{"formula": "(001) orthorhombic intermetallic PtPb4 surface", "sg": "Ccce", "case": "film 10.0 angstroms in thickness", "xc": "DFT (PBE)", "remark": "doubtful", "DOS within ~0.2 eV of E_F [states/eV per atom]": 0.606}